KSnAs (space group P63mc), +1% biaxial strain in the (10-10) plane by PBEsol => hole mass (harmonic mean over directions) 0.319 m_e, energy relative to the unstrained cell 0.990 meV/atom, mean in-plane stress, positive in tension 0.525 GPa
Sr8Sn3GeP8 (space group P1), on the lattice of Ba8Sn3GeP8 by PBEsol => hole mass (harmonic mean over directions) 1.213 m_e
Pb3Zn3Se5Te (space group P3m1) by PBEsol => hole mass (harmonic mean over directions) 0.636 m_e
Ag3TaSSe3 (space group R3m), ε_biax = -2% in the (11-20) plane by r2SCAN => hole mass (harmonic mean over directions) 0.679 m_e, energy relative to the unstrained cell 2.936 meV/atom, mean in-plane stress, positive in tension -0.778 GPa
sodium cyanide (NaCN) (space group Cc), 0.5 GPa by WC (remark: doubtful) => hole mass (harmonic mean over directions) 3.146 m_e
C6H8Cl2N2Pd (space group P2/c), +2% biaxial strain in the (010) plane by BEEF-vdW => hole mass (harmonic mean over directions) 1.273 m_e
C2I4O2Pt2 (space group C2/c), ε_biax = -2.25% in the (001) plane by r2SCAN+D3(BJ) (remark: doubtful) => hole mass (harmonic mean over directions) 2.310 m_e
Sc2Al3BN6 (space group R3), ε_biax = +2% in the (0001) plane by PBEsol (remark: doubtful) => hole mass (harmonic mean over directions) 1.194 m_e